crystal & case & method & remark & molecular adsorption energy, E(surface + molecule) − E(surface) − E(molecule) [eV] \\
\hline
bare Cu(111) & tricarbonyl(2,3-dimethylbutadiene)ruthenium adsorbed on a full inhibitor layer of aniline (bound by aniline → C6H6N* + ½ H2; 5.4 per nm²), less one molecule per cell,, 1.48 nm² cell & r2SCAN+rVV10 & not checked against measurements & -0.51 \\
amorphous Al2O3 with 7.2 OH/nm² & butanal adsorbed, supercell area of 1.11 nm² & HSE06-D3(BJ)//r2SCAN+rVV10 & not checked against measurements; includes a surface proton's move; one patch of a glass that a learned potential made; the slab has a lower form & -1.16 \\
amorphous HfO2 with 6.7 OH per nm² & (cyclopentadienyl)tris(dimethylamido)hafnium adsorbed on a full inhibitor layer of butanethiol (bound by BuSH + OH* → C4H9S* + H2O; 3.3 per nm²), less one molecule per cell,, 1.19 nm² cell & ωB97M-V//r2SCAN+rVV10 & not checked against measurements; one patch of a glass that a learned potential made & -0.90 \\
clean (110) surface of molybdenum & bis(ethylbenzene)molybdenum adsorbed on a full inhibitor layer of bis(dimethylamino)dimethylsilane (bound by SiMe2(NMe2)2 → SiC6H17N2* + ½ H2; 2.0 per nm²), less one molecule per cell,, supercell area of 1.54 nm² & rev-vdW-DF2//r2SCAN+rVV10 & not checked against measurements; a structure isn't fully relaxed & -1.71 \\